Formula  Symmetry  Method  net magnetization [Bohr magnetons per atom]
Be4SiO3N2  I-4m2  HSE06  0.00